Relaxed structures from a DFT study of OH adsorbed on bare IrO2(110)

They can include metastable forms and reference structures, such as a clean host or a free molecule. Learned potentials proposed many of the starting structures, and made any amorphous part.

A slab (HIr36O73), relaxed in r2SCAN+rVV10 with the first 36 atoms held:
110
Lattice="11.395 0 0 -4.3741 10.5221 0 0 0 26" pbc="T T F"
O 0 0 5
O 8.767 1.754 5
O 6.139 3.507 5
O 3.51 5.261 5
O 0.882 7.015 5
O -1.746 8.768 5
O 2.398 0.747 6.21
Ir 4.383 0.877 6.21
Ir 10.081 0.877 6.21
O 6.369 1.006 6.21
O -0.23 2.501 6.21
Ir 1.755 2.631 6.21
Ir 7.453 2.631 6.21
O 3.741 2.76 6.21
O 8.537 4.255 6.21
Ir -0.873 4.384 6.21
Ir 4.824 4.384 6.21
O 1.113 4.513 6.21
O 5.908 6.008 6.21
Ir 2.196 6.138 6.21
Ir 7.894 6.138 6.21
O -1.516 6.267 6.21
O 3.28 7.762 6.21
Ir -0.432 7.891 6.21
Ir 5.266 7.891 6.21
O 7.251 8.021 6.21
O 0.652 9.516 6.21
Ir -3.06 9.645 6.21
Ir 2.638 9.645 6.21
O 4.623 9.774 6.21
O 0 0 7.419
O 8.767 1.754 7.419
O 6.139 3.507 7.419
O 3.51 5.261 7.419
O 0.882 7.015 7.419
O -1.746 8.768 7.419
O 4.237 0.658 8.118
O 1.653 2.472 8.13
O -1.012 4.177 8.125
O 7.757 5.933 8.126
O 5.128 7.683 8.125
O 2.531 9.49 8.13
O 6.733 1.564 9.283
Ir 3.039 1.683 9.341
O 4.116 3.31 9.283
Ir 0.399 3.446 9.342
O 1.483 5.071 9.285
Ir 9.166 5.199 9.344
O -1.144 6.823 9.28
Ir 6.538 6.952 9.344
O 7.622 8.577 9.28
Ir 3.911 8.706 9.342
O 4.996 10.331 9.285
Ir 1.27 10.467 9.34
O 1.941 0.065 9.423
Ir 8.723 1.689 9.37
O -0.685 1.82 9.44
Ir 6.097 3.445 9.369
O 8.082 3.573 9.445
Ir 3.467 5.195 9.37
O 5.453 5.327 9.445
Ir 0.84 6.951 9.368
O 2.826 7.081 9.44
Ir -1.79 8.703 9.364
O 0.197 8.833 9.423
Ir 6.978 10.458 9.368
O 4.367 0.852 10.558
O 1.811 2.706 10.558
O -0.818 4.463 10.562
O 7.954 6.228 10.563
O 5.318 7.973 10.561
O 2.687 9.726 10.557
O 8.672 1.611 11.322
O 6.044 3.365 11.319
O 3.415 5.118 11.322
O 0.789 6.871 11.319
O -1.845 8.62 11.316
O 6.924 10.381 11.319
O 2.3 0.602 12.467
O -0.32 2.358 12.52
Ir 1.663 2.481 12.458
O 8.443 4.111 12.52
Ir -0.969 4.235 12.465
O 5.812 5.867 12.521
Ir 7.795 5.989 12.467
O 3.183 7.625 12.519
Ir -0.527 7.746 12.544
Ir 5.165 7.746 12.465
O 0.555 9.37 12.463
Ir -3.158 9.501 12.545
Ir 2.535 9.503 12.458
Ir 4.283 0.726 12.557
Ir 9.983 0.732 12.554
O 6.264 0.863 12.578
Ir 7.352 2.482 12.552
O 3.649 2.607 12.578
Ir 4.727 4.234 12.551
O 1.02 4.364 12.607
Ir 2.1 5.992 12.553
O -1.612 6.121 12.607
O 7.153 7.876 12.606
O 4.52 9.632 12.607
O 8.689 1.639 13.711
O 6.067 3.4 13.707
O 3.434 5.145 13.711
O 0.797 6.892 13.709
O -1.818 8.661 13.711
O 6.94 10.396 13.71
O 4.212 0.609 14.472
H -0.706 10.36 14.706

A slab (HIr36O73), relaxed in r2SCAN+rVV10 with the first 36 atoms held:
110
Lattice="11.395 0 0 -4.3741 10.5221 0 0 0 26" pbc="T T F"
O 0 0 5
O 8.767 1.754 5
O 6.139 3.507 5
O 3.51 5.261 5
O 0.882 7.015 5
O -1.746 8.768 5
O 2.398 0.747 6.21
Ir 4.383 0.877 6.21
Ir 10.081 0.877 6.21
O 6.369 1.006 6.21
O -0.23 2.501 6.21
Ir 1.755 2.631 6.21
Ir 7.453 2.631 6.21
O 3.741 2.76 6.21
O 8.537 4.255 6.21
Ir -0.873 4.384 6.21
Ir 4.824 4.384 6.21
O 1.113 4.513 6.21
O 5.908 6.008 6.21
Ir 2.196 6.138 6.21
Ir 7.894 6.138 6.21
O -1.516 6.267 6.21
O 3.28 7.762 6.21
Ir -0.432 7.891 6.21
Ir 5.266 7.891 6.21
O 7.251 8.021 6.21
O 0.652 9.516 6.21
Ir -3.06 9.645 6.21
Ir 2.638 9.645 6.21
O 4.623 9.774 6.21
O 0 0 7.419
O 8.767 1.754 7.419
O 6.139 3.507 7.419
O 3.51 5.261 7.419
O 0.882 7.015 7.419
O -1.746 8.768 7.419
O 4.524 1.085 8.124
O 1.859 2.79 8.13
O -0.726 4.605 8.117
O 8.001 6.294 8.13
O 5.405 8.101 8.125
O 2.775 9.851 8.126
Ir 5.74 0.064 9.343
O 2.028 0.192 9.284
Ir 3.113 1.817 9.342
O -0.604 1.953 9.282
Ir 0.473 3.58 9.341
O 8.174 3.699 9.283
Ir -2.133 5.318 9.341
O 5.537 5.454 9.284
Ir 6.621 7.08 9.342
O 2.911 7.208 9.28
Ir 3.995 8.833 9.344
O 0.282 8.962 9.28
Ir 0.044 0.067 9.37
O 6.825 1.69 9.446
Ir 8.81 1.818 9.369
O 4.197 3.443 9.441
Ir 6.184 3.574 9.37
O 1.57 5.198 9.424
Ir 3.555 5.326 9.368
O -1.059 6.952 9.423
Ir 0.927 7.082 9.364
O 7.707 8.704 9.44
Ir -1.702 8.834 9.368
O 5.079 10.458 9.446
O 4.33 0.8 10.561
O 1.7 2.556 10.558
O -0.855 4.411 10.558
O 7.847 6.06 10.558
O 5.215 7.813 10.562
O 2.579 9.558 10.563
O 0.097 0.146 11.321
O 8.863 1.899 11.319
O 6.236 3.653 11.321
O 3.609 5.405 11.319
O 0.984 7.166 11.316
O -1.65 8.915 11.318
Ir 4.482 1.029 12.464
O 6.465 1.153 12.52
Ir 1.85 2.784 12.458
O 3.833 2.906 12.52
O 1.213 4.662 12.468
Ir 2.297 6.285 12.545
Ir 7.999 6.283 12.458
O -1.416 6.416 12.462
Ir -0.334 8.04 12.544
Ir 5.369 8.041 12.465
O 7.351 8.162 12.519
Ir 2.739 9.797 12.467
O 4.722 9.92 12.521
O 2.493 0.901 12.607
Ir 10.181 1.03 12.551
O -0.137 2.658 12.577
Ir 7.556 2.782 12.551
O 8.644 4.402 12.579
Ir -0.77 4.538 12.557
Ir 4.925 4.532 12.554
O 6.014 6.155 12.608
O 3.38 7.911 12.607
O 0.751 9.665 12.607
Ir -2.961 9.794 12.553
O 0.079 0.121 13.711
O 8.841 1.864 13.706
O 6.219 3.625 13.711
O 3.594 5.391 13.71
O 0.956 7.125 13.711
O -1.659 8.894 13.709
O -0.701 4.657 14.472
H -0.16 5.43 14.706

A slab (HIr36O73), relaxed in r2SCAN+rVV10 with the first 36 atoms held:
110
Lattice="11.395 0 0 -4.3741 10.5221 0 0 0 26" pbc="T T F"
O 0 0 5
O 8.767 1.754 5
O 6.139 3.507 5
O 3.51 5.261 5
O 0.882 7.015 5
O -1.746 8.768 5
O 2.398 0.747 6.21
Ir 4.383 0.877 6.21
Ir 10.081 0.877 6.21
O 6.369 1.006 6.21
O -0.23 2.501 6.21
Ir 1.755 2.631 6.21
Ir 7.453 2.631 6.21
O 3.741 2.76 6.21
O 8.537 4.255 6.21
Ir -0.873 4.384 6.21
Ir 4.824 4.384 6.21
O 1.113 4.513 6.21
O 5.908 6.008 6.21
Ir 2.196 6.138 6.21
Ir 7.894 6.138 6.21
O -1.516 6.267 6.21
O 3.28 7.762 6.21
Ir -0.432 7.891 6.21
Ir 5.266 7.891 6.21
O 7.251 8.021 6.21
O 0.652 9.516 6.21
Ir -3.06 9.645 6.21
Ir 2.638 9.645 6.21
O 4.623 9.774 6.21
O 0 0 7.419
O 8.767 1.754 7.419
O 6.139 3.507 7.419
O 3.51 5.261 7.419
O 0.882 7.015 7.419
O -1.746 8.768 7.419
O 4.247 0.672 8.126
O 1.617 2.421 8.125
O -0.979 4.229 8.13
O 7.747 5.918 8.117
O 5.163 7.732 8.13
O 2.499 9.438 8.125
O 6.74 1.561 9.281
Ir 3.027 1.69 9.344
O 4.111 3.315 9.28
Ir 0.401 3.443 9.342
O 1.485 5.069 9.285
Ir 9.155 5.206 9.341
O -1.152 6.824 9.283
Ir 6.549 6.943 9.341
O 7.626 8.57 9.283
Ir 3.909 8.706 9.342
O 4.993 10.332 9.285
Ir 1.281 10.459 9.343
O 1.942 0.065 9.445
Ir 8.724 1.689 9.368
O -0.685 1.819 9.44
Ir 6.095 3.442 9.364
O 8.081 3.571 9.423
Ir 3.467 5.197 9.368
O 5.451 5.325 9.423
Ir 0.838 6.949 9.371
O 2.825 7.08 9.44
Ir -1.788 8.705 9.369
O 0.197 8.834 9.445
Ir 6.978 10.456 9.37
O 4.443 0.965 10.563
O 1.806 2.71 10.561
O -0.826 4.462 10.558
O 7.877 6.112 10.558
O 5.322 7.967 10.558
O 2.692 9.723 10.561
O 8.673 1.609 11.318
O 6.039 3.359 11.316
O 3.413 5.119 11.319
O 0.787 6.871 11.322
O -1.841 8.625 11.319
O 6.925 10.378 11.321
O 2.3 0.605 12.521
Ir 4.283 0.727 12.467
O -0.329 2.362 12.519
Ir 1.654 2.484 12.465
Ir 7.356 2.484 12.544
O 8.439 4.108 12.46
Ir -0.976 4.241 12.458
Ir 4.726 4.239 12.545
O 5.809 5.862 12.47
O 3.19 7.618 12.521
Ir 5.173 7.741 12.458
O 0.558 9.371 12.52
Ir 2.541 9.495 12.465
Ir 9.984 0.73 12.553
O 6.272 0.859 12.607
O 3.642 2.614 12.606
O 1.009 4.369 12.608
Ir 2.098 5.992 12.554
Ir 7.793 5.986 12.558
O -1.62 6.123 12.579
Ir -0.533 7.742 12.552
O 7.159 7.866 12.577
Ir -3.159 9.494 12.551
O 4.53 9.623 12.606
O 8.681 1.63 13.709
O 6.066 3.399 13.711
O 3.429 5.134 13.71
O 0.803 6.899 13.712
O -1.818 8.66 13.707
O 6.944 10.403 13.711
O 7.729 5.863 14.473
H 7.163 5.108 14.706

A slab (HIr36O73), relaxed in rev-vdW-DF2 with the first 36 atoms held:
110
Lattice="11.4679 0 0 -4.4021 10.5894 0 0 0 26.1664" pbc="T T F"
O 0 0 5.032
O 8.823 1.765 5.032
O 6.178 3.529 5.032
O 3.533 5.295 5.032
O 0.888 7.06 5.032
O -1.757 8.824 5.032
O 2.413 0.752 6.25
Ir 4.411 0.883 6.25
Ir 10.146 0.883 6.25
O 6.41 1.012 6.25
O -0.232 2.517 6.25
Ir 1.766 2.648 6.25
Ir 7.501 2.648 6.25
O 3.765 2.778 6.25
O 8.592 4.282 6.25
Ir -0.879 4.412 6.25
Ir 4.855 4.412 6.25
O 1.12 4.542 6.25
O 5.946 6.046 6.25
Ir 2.21 6.177 6.25
Ir 7.944 6.177 6.25
O -1.526 6.307 6.25
O 3.301 7.812 6.25
Ir -0.435 7.941 6.25
Ir 5.3 7.941 6.25
O 7.297 8.072 6.25
O 0.656 9.577 6.25
Ir -3.08 9.707 6.25
Ir 2.655 9.707 6.25
O 4.653 9.837 6.25
O 0 0 7.467
O 8.823 1.765 7.467
O 6.178 3.529 7.467
O 3.533 5.295 7.467
O 0.888 7.06 7.467
O -1.757 8.824 7.467
O 4.238 0.623 8.186
O 1.626 2.426 8.197
O -1.043 4.167 8.191
O 7.782 5.934 8.192
O 5.136 7.696 8.191
O 2.505 9.492 8.197
O 6.762 1.552 9.329
O 4.128 3.31 9.328
O 1.479 5.081 9.329
O -1.166 6.845 9.326
O 7.656 8.61 9.325
O 5.012 10.375 9.329
Ir 3.042 1.674 9.41
Ir 8.764 1.678 9.433
Ir 0.386 3.445 9.41
Ir 6.121 3.445 9.431
Ir 3.475 5.207 9.433
Ir 9.21 5.21 9.411
Ir 0.831 6.973 9.43
Ir 6.565 6.975 9.411
Ir -1.815 8.737 9.427
Ir 3.921 8.738 9.41
Ir 1.265 10.511 9.41
Ir 7.008 10.504 9.43
O 1.938 0.042 9.508
O -0.705 1.809 9.526
O 8.119 3.573 9.53
O 5.473 5.338 9.53
O 2.829 7.102 9.526
O 0.183 8.866 9.508
O 4.384 0.842 10.641
O 1.813 2.715 10.63
O -0.832 4.48 10.634
O 7.994 6.251 10.635
O 5.344 8.011 10.634
O 2.699 9.776 10.629
O 8.703 1.585 11.399
O 6.059 3.352 11.396
O 3.414 5.115 11.399
O 0.77 6.876 11.395
O -1.883 8.636 11.393
O 6.942 10.409 11.395
O 2.285 0.569 12.558
Ir 4.283 0.689 12.649
Ir 10.018 0.694 12.641
O -0.348 2.337 12.634
Ir 1.643 2.456 12.551
Ir 7.372 2.457 12.638
O 8.472 4.102 12.636
Ir -1.004 4.22 12.562
Ir 4.729 4.22 12.638
O 5.826 5.868 12.636
Ir 2.085 5.987 12.641
Ir 7.816 5.985 12.564
O 3.18 7.635 12.634
Ir -0.56 7.751 12.629
Ir 5.171 7.752 12.562
O 0.536 9.387 12.558
Ir -3.208 9.518 12.629
Ir 2.525 9.519 12.55
O 6.276 0.821 12.672
O 3.639 2.58 12.673
O 0.994 4.345 12.713
O -1.654 6.114 12.712
O 7.169 7.879 12.712
O 4.518 9.645 12.713
O 8.714 1.604 13.805
O 6.076 3.376 13.8
O 3.427 5.132 13.805
O 0.772 6.893 13.802
O -1.855 8.678 13.803
O 6.956 10.418 13.802
O 4.206 0.573 14.575
H -0.724 10.368 14.813

A slab (HIr36O73), relaxed in vdW-DF2 with the first 36 atoms held:
110
Lattice="11.7722 0 0 -4.5189 10.8703 0 0 0 26.8606" pbc="T T F"
O 0 0 5.165
O 9.057 1.812 5.165
O 6.342 3.623 5.165
O 3.626 5.435 5.165
O 0.911 7.247 5.165
O -1.804 9.058 5.165
O 2.477 0.772 6.416
Ir 4.528 0.906 6.416
Ir 10.415 0.906 6.416
O 6.58 1.039 6.416
O -0.238 2.584 6.416
Ir 1.813 2.718 6.416
Ir 7.7 2.718 6.416
O 3.865 2.851 6.416
O 8.82 4.396 6.416
Ir -0.902 4.529 6.416
Ir 4.984 4.529 6.416
O 1.15 4.662 6.416
O 6.104 6.207 6.416
Ir 2.269 6.341 6.416
Ir 8.155 6.341 6.416
O -1.566 6.474 6.416
O 3.389 8.019 6.416
Ir -0.446 8.152 6.416
Ir 5.44 8.152 6.416
O 7.491 8.287 6.416
O 0.674 9.831 6.416
Ir -3.161 9.964 6.416
Ir 2.725 9.964 6.416
O 4.776 10.098 6.416
O 0 0 7.665
O 9.057 1.812 7.665
O 6.342 3.623 7.665
O 3.626 5.435 7.665
O 0.911 7.247 7.665
O -1.804 9.058 7.665
O 4.384 0.689 8.413
O 1.701 2.539 8.423
O -1.038 4.325 8.416
O 8.021 6.139 8.417
O 5.304 7.948 8.416
O 2.603 9.793 8.423
O 6.959 1.62 9.606
O 4.255 3.424 9.606
O 1.536 5.242 9.605
O -1.179 7.053 9.602
O 7.877 8.865 9.602
O 5.163 10.677 9.605
O 2.011 0.073 9.748
Ir 3.145 1.746 9.673
Ir 9.016 1.751 9.69
Ir 0.416 3.564 9.669
Ir 6.303 3.565 9.688
Ir 3.587 5.374 9.69
Ir 9.474 5.377 9.671
Ir 0.872 7.187 9.687
Ir 6.758 7.189 9.671
Ir -1.844 8.998 9.684
Ir 4.043 8.999 9.669
O 0.207 9.132 9.748
Ir 1.317 10.821 9.673
Ir 7.213 10.811 9.687
O -0.703 1.887 9.764
O 8.355 3.698 9.767
O 5.639 5.511 9.767
O 2.924 7.322 9.764
O 4.516 0.887 10.937
O 1.866 2.793 10.927
O -0.849 4.605 10.931
O 8.211 6.424 10.932
O 5.49 8.23 10.931
O 2.774 10.042 10.927
O 8.974 1.686 11.711
O 6.26 3.501 11.708
O 3.543 5.31 11.711
O 0.828 7.116 11.708
O -1.896 8.922 11.705
O 7.164 10.743 11.708
O 2.386 0.646 12.932
Ir 1.728 2.584 12.904
Ir -0.989 4.395 12.917
Ir 8.066 6.207 12.919
Ir 5.349 8.021 12.917
O 0.592 9.698 12.927
Ir 2.634 9.835 12.904
Ir 4.438 0.77 13.01
Ir 10.326 0.775 12.997
O 6.487 0.906 13.024
O -0.316 2.461 13.002
Ir 7.609 2.585 12.992
O 3.777 2.713 13.023
O 8.738 4.272 13.004
Ir 4.897 4.395 12.992
O 6.021 6.086 13.004
Ir 2.182 6.209 12.996
O 3.305 7.9 13.002
Ir -0.533 8.02 12.984
Ir -3.251 9.833 12.984
O 1.062 4.523 13.069
O -1.656 6.339 13.068
O 7.401 8.151 13.068
O 4.68 9.964 13.069
O 8.984 1.706 14.182
O 6.275 3.523 14.176
O 3.556 5.326 14.181
O 0.832 7.135 14.179
O -1.863 8.97 14.18
O 7.18 10.754 14.18
O 4.387 0.682 14.981
H -0.675 10.783 15.248

A slab (HIr36O73), relaxed in RPBE with the first 36 atoms held:
110
Lattice="11.5876 0 0 -4.448 10.6999 0 0 0 26.4394" pbc="T T F"
O 0 0 5.085
O 8.915 1.784 5.085
O 6.243 3.566 5.085
O 3.569 5.35 5.085
O 0.897 7.134 5.085
O -1.776 8.916 5.085
O 2.438 0.76 6.315
Ir 4.457 0.892 6.315
Ir 10.251 0.892 6.315
O 6.477 1.023 6.315
O -0.234 2.543 6.315
Ir 1.785 2.675 6.315
Ir 7.579 2.675 6.315
O 3.804 2.807 6.315
O 8.681 4.327 6.315
Ir -0.888 4.458 6.315
Ir 4.905 4.458 6.315
O 1.132 4.589 6.315
O 6.008 6.109 6.315
Ir 2.233 6.242 6.315
Ir 8.027 6.242 6.315
O -1.542 6.373 6.315
O 3.335 7.893 6.315
Ir -0.439 8.024 6.315
Ir 5.355 8.024 6.315
O 7.373 8.157 6.315
O 0.663 9.677 6.315
Ir -3.112 9.808 6.315
Ir 2.683 9.808 6.315
O 4.701 9.939 6.315
O 0 0 7.544
O 8.915 1.784 7.544
O 6.243 3.566 7.544
O 3.569 5.35 7.544
O 0.897 7.134 7.544
O -1.776 8.916 7.544
O 4.327 0.697 8.277
O 1.695 2.528 8.286
O -1.007 4.278 8.279
O 7.91 6.066 8.28
O 5.234 7.845 8.279
O 2.581 9.669 8.286
O 6.862 1.614 9.474
Ir 3.108 1.734 9.519
Ir 8.886 1.741 9.54
O 4.202 3.389 9.474
Ir 0.421 3.525 9.514
Ir 6.216 3.527 9.539
O 1.524 5.179 9.473
Ir 3.542 5.307 9.54
Ir 9.337 5.309 9.515
O -1.148 6.961 9.47
Ir 0.87 7.092 9.538
Ir 6.663 7.093 9.515
O 7.765 8.745 9.47
Ir -1.804 8.873 9.535
Ir 3.991 8.875 9.513
O 5.094 10.529 9.474
Ir 1.306 10.669 9.519
Ir 7.112 10.659 9.538
O 1.99 0.087 9.582
O -0.682 1.873 9.594
O 8.234 3.656 9.598
O 5.56 5.44 9.598
O 2.888 7.222 9.594
O 0.214 9.004 9.582
O 4.452 0.883 10.768
O 1.844 2.757 10.752
O -0.83 4.541 10.755
O 8.09 6.335 10.757
O 5.409 8.11 10.755
O 2.735 9.894 10.752
O 8.859 1.699 11.535
O 6.189 3.486 11.533
O 3.513 5.266 11.535
O 0.842 7.045 11.533
O -1.839 8.822 11.531
O 7.079 10.615 11.533
Ir 1.73 2.584 12.696
Ir -0.945 4.367 12.706
Ir 7.967 6.151 12.708
Ir 5.292 7.937 12.706
O 0.611 9.59 12.749
Ir 2.62 9.723 12.695
O 2.378 0.679 12.754
Ir 4.396 0.799 12.82
Ir 10.192 0.805 12.797
O 6.413 0.931 12.826
O -0.28 2.466 12.809
Ir 7.518 2.586 12.793
O 3.744 2.711 12.824
O 8.631 4.249 12.809
Ir 4.848 4.368 12.792
O 5.955 6.034 12.809
Ir 2.176 6.153 12.797
O 3.282 7.821 12.809
Ir -0.497 7.935 12.787
Ir -3.173 9.72 12.787
O 1.072 4.49 12.868
O -1.604 6.277 12.867
O 7.309 8.061 12.867
O 4.631 9.847 12.869
O 8.871 1.721 13.965
O 6.207 3.514 13.959
O 3.529 5.285 13.965
O 0.844 7.059 13.964
O -1.815 8.858 13.965
O 7.091 10.622 13.964
O 4.367 0.744 14.768
H -0.625 10.677 15.038
